Calculated properties

With PBEsol ΔSCF on r2SCAN+rVV10 geometries, we obtain for a surface Zr atom (bonded to 7 O, and to F of the adsorbate; 1.5 Å below the adsorbate-free surface's top heavy atom) beside intact adsorbed HF on monoclinic ZrO2(-111) hydroxylated to 4.5 bridged OH groups/nm² (surface coverage 0.75 nm⁻²) (remark: its lab check passed, but had no case like this; at best metastable, as a reacted form is lower; less sure for a transition metal in a compound) a ΔBE(Zr 3d5/2) vs. the substrate peak of 0.36 eV.
Calculations on a Zr atom (bonded to 4 Cl, and to F of the surface) of intact adsorbed ZrCl4 on β-Si3N4(0001) with 6.0 F and 6.0 NH per nm² (coverage 0.67 per nm²) with HSE06 ΔSCF on r2SCAN+rVV10 geometries (remark: not checked against measurements; less sure, as electrons probably drifted into a level that the hole pulls down; less sure for a transition metal in a compound) yield a Zr 3d5/2 XPS peak shift in binding energy, referenced to Zr with 4 bonded Cl neighbours in ZrCl4 vapour of -1.11 eV.